DD-r²SCAN predicts that N_O-Al_Hf in monoclinic HfO₂ (P2₁/c) (charge-state-specific ground-state geometry) (remark: not checked against measurements) has a lowest of the three principal elastic dipole components, charge +2, Fermi level pinned to the VBM (positive = lattice dilation) of -8.4 eV, a P_2 (principal elastic dipole components ordered P_1 ≤ P_2 ≤ P_3, positive = expansive), q = +2, E_F = E_VBM of 0.7 eV and a maximum eigenvalue of the elastic dipole tensor P_ij for q = +2 and E_F = E_VBM (positive = expansive) of 3.1 eV.

PBE0-D3(BJ)//ωB97X-D3(BJ) predicts that the gas-phase dissociative electron attachment e⁻ + Sc(vinyl)Cl2 → Sc(vinyl)Cl⁻ + Cl (remark: not checked against measurements) has an E_th (thermochemical, 0 K) of 4.34 eV.

r²SCAN+rVV10 gives the reaction SiHCl3(g) → SiHCl2* + Cl* (dissociative adsorption; SiHCl2 goes to the Si atom and Cl to the Sb atom) at the two atoms of one dimer (bare Si and bare Sb) on Si(001)-(2×1) with all other surface sites capped by H (lateral cell area of 2.36 nm²) (remark: not checked against measurements; other bonds change too; the surface rearranged as it relaxed) an energy of the product relative to the separated reactants of -0.05 eV.

optB86b-vdW predicts that a MoS₂/WS₂/WS₂ trilayer with AbA BaB AcA stacking (bottom to top) (sites labeled bottom to top, uppercase for anions and lowercase for cations, strained to the same lattice parameter) (remark: not checked against measurements) has an interlayer spacing between layers 1 and 2 from the bottom (nearest atomic planes) of 3.068 Å and an interlayer spacing between layers 2 and 3 from the bottom (nearest atomic planes) of 3.070 Å.

LAK on r²SCAN geometries gives an O atom (neighbours Zn at 1.94 Å (which has 3 O), In at 2.07 Å (6 O), In at 2.10 Å (5 O); 2.61 Å from the defect) at interstitial H (charge -1; as H on metal; nearest metals Zn at 1.8 Å, In at 1.9 Å, Zn at 2.5 Å, Ga at 2.8 Å and In at 3.1 Å) in InGaZnO₄ (amorphous, low density, 5.53 g/cm³) (remark: such values missed their lab check; a learned potential made the glass; usually not the lowest form at this charge) a ¹⁷O quadrupolar coupling constant C_Q of 4.15 MHz and a quadrupolar asymmetry of 0.17.

r²SCAN+rVV10 gives aniline adsorbed on hydroxylated monoclinic ZrO2(-111), with 4.5 bridging OH per nm² (1.33 nm² cell) (remark: includes a rearrangement of the surface) a dipole moment change per cell upon adsorption (positive end outward = positive) of 0.09 e Å, a zero-point energy correction to the adsorption energy of 0.06 eV and an entropy change on adsorption (harmonic approximation, 250 °C, 1 bar) of -183 J/(mol K).

r²SCAN+rVV10//rev-vdW-DF2 gives the reaction 1/2 [NiCl2]2(g) + 1/2 Si3H8(g) → NiSi(s) + 1/2 SiCl4(g) + 2 H2(g) (remark: this method missed its lab check, putting depositions too far uphill) a reaction energy (electronic) of -3.42 eV, a Gibbs free energy of reaction at 200 °C and 1 bar partial pressure of each gas of -3.92 eV, a Gibbs free energy of reaction at 300 °C and 1 bar partial pressure of each gas of -4.01 eV and a Gibbs free energy of reaction at 400 °C and 1 bar partial pressure of each gas of -4.10 eV.

rev-vdW-DF2//r²SCAN+rVV10 gives the reaction MoOCl4 → MoCl4* + O* at a full inhibitor layer of 3-hexyne (bound by hexyne → C6H9* + ½ H2; 3.3 per nm²) on bare Mo(110) (1.54 nm² cell) (remark: not checked against measurements; from a constrained structure, not a true saddle) a transition-state energy referenced to the reactants at infinite separation of -1.29 eV and a transition-state energy difference between the inhibited and uninhibited surfaces (inhibited − uninhibited, each at its best site) of 4.37 eV.

rev-vdW-DF2 predicts that AlH₂(N(CH₃)₃)* → AlH₂* + N(CH₃)₃* on the Ir(111) surface (remark: this method puts whole depositions too far uphill; a bond is so stretched that an adsorbate may be little more than its pieces) has a surface reaction energy ΔE, each adsorbate in its own cell of 0.35 eV.

r²SCAN+rVV10 gives atomic N adsorbed on amorphous SiO2 with 4.1 F per nm² (coverage 0.69 per nm²) (remark: distant slab atoms move, so it may depend on the cell's size; one small patch, and a learned potential made the glass; the surface is metastable, as it has a lower form; a bond of the surface opens) an E_def,surf of 3.76 eV, an interaction energy of the deformed adsorbate and surface of -4.53 eV, a dispersion component of the adsorption energy from the nonlocal correlation functional of -0.09 eV, a ΔZPE_ads of 0.10 eV and a highest harmonic vibrational frequency of the adsorbate of 1137 1/cm.

rev-vdW-DF2 predicts that WI₂* → WI* + I* on W(110) (remark: this method missed its lab check; a bond is so stretched that an adsorbate may be little more than its pieces; the path may not begin at the reactant's pose) has an activation energy from the adsorbed reactant of 0.42 eV.

LAK + Landauer transport predicts that P substituting for Al at the (211) twin boundary in θ-CuAl2 (solute concentration per unit boundary area: 1.36 nm⁻²) (remark: the same calculation in r2SCAN missed its lab check on pure metals' clean boundaries; may include another fault beside the boundary; may not be converged) has a change in specific resistance relative to the clean grain boundary of 0.134 fΩ m², an ASR (area-specific resistance) of 1.08 fΩ m², a ⟨R⟩, average electron reflection probability of 50.3 % and a Landauer conductance per unit cross-sectional area of 0.4643 ×10¹⁵ S/m².

optB88-vdW//rev-vdW-DF2 gives the reaction of adsorbed IrH(PF₃)₄ with adsorbed H to give adsorbed Ir(PF₃)₄ and H₂ on silicon-terminated IrSi(011) (lattice constants b < a < c) (remark: this method puts whole depositions too far uphill) a surface reaction energy ΔE, each adsorbate in its own cell of 0.20 eV.

harmonic transition-state theory on r²SCAN+rVV10//rev-vdW-DF2 gives the reaction Hf(N(CH3)2)(NH2)* + H* → Hf(NH2)* + HN(CH3)2* on Hf/N-terminated HfN(100) (remark: the same calculation in rev-vdW-DF2 missed its lab check on barriers; the program warned about an electronic state; the saddle is only one stage's, and another may be higher; DFT didn't follow the whole path) a log10 k_fwd (s⁻¹ per site, unit coverages) at 200 °C of -19.0, a log10 k_fwd (s⁻¹ per site, unit coverages) at 300 °C of -13.4, a log10 k_fwd (s⁻¹ per site, unit coverages) at 400 °C of -9.4 and a log10 k_b (s⁻¹ per site, unit coverages) at 300 °C of 4.9.

harmonic transition-state theory on r²SCAN+rVV10//rev-vdW-DF2 gives the dissociation of adsorbed HCHO into adsorbed CH₂ and O on Ru(0001) at an EtCp precoverage of 1.9 nm⁻² (lateral cell area: 1.59 nm²) (remark: the same calculation in rev-vdW-DF2 missed its lab check on clean surfaces' barriers; any barrier to entering the layer is left out) a log10 of the reactive sticking probability at 300 °C, assuming no blocking by the layer of 0.0.

r²SCAN predicts that an O atom (bonded to 4 In; 3.46 Å from the defect) at interstitial H (charge +1; as a hydroxyl; nearest metals Zn at 2.4 Å, In at 2.6 Å, Ga at 2.6 Å, In at 2.8 Å and In at 3.1 Å) in amorphous oxide with a metal composition of In:Ga:Zn = 5:1:3 (remark: not checked against measurements; a learned potential made the glass; without the cell's charged background, about 0.2 eV higher per unit of positive charge; with the core hole its sign may differ) has an initial-state O 1s core-level shift (CLS) from the mean O binding energy in the defect-free film of 0.32 eV and a change in the atom's initial-state O 1s binding energy on introducing the defect of 0.08 eV.